DFT results

InGaZnO4 (amorphous, low density, 5.24 g/cm³), O atom (bonded to 1 In and 3 Zn at 2.05 to 2.07 Å), pristine, quenched model 1; r2SCAN with semicore states (remark: such values missed their lab check; a learned potential made the glass); NQCC C_Q for ¹⁷O: 2.61 MHz
gas-phase dissociative electron attachment e⁻ + SnH2(iPr) → SnH(iPr)⁻ + H; ωB97M-V//ωB97X-D3(BJ) (remark: not checked against measurements); reaction threshold energy from thermochemistry at 0 K: 1.02 eV
bare W(110), surface W atom (bonded to 10 W, and to C and W of the adsorbate; level with the adsorbate-free surface's top heavy atom; one of 2 alike) beside the adsorbed product of the step W(CO)6 → W(CO)5* + CO*, coverage 0.88 per nm²; PBEsol ΔSCF on r2SCAN+rVV10 geometries (remark: its lab check passed, but had no case like this; the product may have lower forms); EB(W 4f7/2) (EF = 0, calibrated to one experimental line): 31.18 eV; tungsten 4f7/2 core-electron binding energy shift (ΔCEBE) from the same level in the substrate: -0.21 eV
ordered Hf0.5Zr0.5O2 in No. 2, Bi_Hf, alloy with ordered site occupancies; G₀W₀@r2SCAN + r2SCAN relaxation energies (remark: spin-orbit coupling matters here, and is left out; the host's gap may be too narrow; not converged with the cell's size; not checked against measurements); transition level ε(1-/1+) measured from the VBM: 1.91 eV
OH-terminated amorphous SiO2 (4.1 OH nm⁻²), tricarbonyl(cycloheptatriene)molybdenum adsorbed on a full inhibitor layer of bis(dimethylamino)dimethylsilane (bound by SiMe2(NMe2)2 + H* → SiC4H12N* + C2H7N; 2.1 per nm²), less one molecule per cell,, lateral cell area: 1.45 nm²; ωB97M-V//r2SCAN+rVV10 (remark: not checked against measurements; one patch of a glass that a learned potential made; the reference layer relaxed to a lower form; the slab has a lower form); energy change on adsorption of the intact molecule (negative if bound): -0.89 eV
the aqueous cleavage of the B-O bond of BF2-OSi(OH)3 (a cluster model of borosilicate glass) by HF, 3 further explicit waters, etchant at 1 mol/L, associative path; r2SCAN-D4/SMD//B3LYP-D4 (remark: this method missed its lab check; no saddle was found, so a constrained structure stands in for it); ΔG_TS2 (B-O breaking + H transfer, T = 25 °C, relative to the free reactants): 37.4 kJ/mol
the gas-phase dissociative ionization e⁻ + Bi(OH)2 → Bi(OH) + OH⁺ + 2 e⁻; r2SCAN-D4//ωB97X-D3(BJ) (remark: not checked against measurements); reaction threshold energy from thermochemistry at 0 K: 15.68 eV
Ta at the Σ7 (0001) twist GB in hcp Ru, one solute per 1.33 nm² of boundary area; RPBE (remark: the same calculation in r2SCAN missed its lab check); E_seg at the most favorable segregation site, relative to a substitutional site in bulk Ru (negative if bound): -0.31 eV
gas-phase dissociation GeCl3(SMe) → GeCl3 + SMe; ωB97M-V//ωB97X-D3(BJ) (remark: not checked against measurements); bond dissociation energy (BDE) at 0 K: 3.02 eV
wurtzite AlN with Sc on 50% of the cation sites, with the dopants confined to every second basal plane, stress-free, Al24Sc24N48 cell, single domain; r2SCAN+rVV10; elastic modulus C11: 281 GPa; elastic modulus C12: 126 GPa; elastic modulus C13: 134 GPa; elastic modulus C33: 202 GPa; elastic modulus C44: 74 GPa
amorphous In-Ga-Zn-O (In:Ga:Zn = 4:2:3), O atom (bonded to 4 In; 3.98 Å from the defect) at an O vacancy holding one H (charge -1; as H on metal; the missing O was bonded to 2 In and 1 Zn; nearest metals In at 1.7 Å, In at 2.1 Å, Zn at 2.1 Å, In at 3.4 Å and In at 3.5 Å); LAK on r2SCAN geometries (remark: such values missed their lab check; a learned potential made the glass; metals trap two of the electrons, and in HSE06 such forms are almost never as stable as charge +1; the sign means little, as η is near 1); NQCC C_Q for ¹⁷O: 3.09 MHz
bare Co(0001), reaction Ru(tmm)(CO)3 → C7H5O3Ru* + H* (by C-H scission; Ru(tmm)(CO)3 = tricarbonyl(trimethylenemethane)ruthenium) at a full inhibitor layer of acetylacetone (enol) (bound by Hacac → C5H7O2* + ½ H2; 2.7 per nm²), 1.47 nm² cell, gas at 10 Pa; transition-state theory on rev-vdW-DF2//r2SCAN+rVV10 (remark: not checked against measurements; an unconfirmed saddle; the inhibitors move aside, over an unknown barrier; the top may be a constrained point on the way into the layer; with estimated vibrations); Arrhenius parameter Ea for the rate constant from the adsorbed state at 250 °C: 1.64 eV; log10(k/s⁻¹) from the adsorbed state at 250 °C: -3.6; log10 of the rate constant of the reverse reaction in s⁻¹ at 250 °C: 9.3; base-10 logarithm of the reactive sticking coefficient, 250 °C: -19.4
gaseous InMe(NH3), name: ammine(methyl)indium; ωB97X-D3(BJ); In Hirshfeld charge: 0.16 e; Hirshfeld charge on the CH₃ ligand: -0.32 e; Hirshfeld charge on the NH3 ligand: 0.16 e
ScCl3 on Al/Sc-terminated Al3Sc(111) with 10.3 preadsorbed Sc atoms per nm², simulation cell of 1.16 nm² in the surface plane; RPBE//rev-vdW-DF2 (remark: the same calculation in rev-vdW-DF2 missed its lab check on clean surfaces; it may split as it lands); binding energy to the surface (negative if bound): -3.52 eV; E_ads − E_ads(clean surface), positive if weaker: -1.70 eV
gas-phase dissociative ionization e⁻ + GeH2(OMe2) → GeH2 + Me2O⁺ + 2 e⁻; CCSD(T)//ωB97X-D3(BJ) (remark: not checked against measurements); reaction threshold energy from thermochemistry at 0 K: 10.62 eV
gas-phase dissociative electron attachment e⁻ + AlMe2(NCO) → AlMe2 + NCO⁻; B2GP-PLYP-D3(BJ)//ωB97X-D3(BJ) (remark: not checked against measurements); reaction threshold energy from thermochemistry at 0 K: 1.97 eV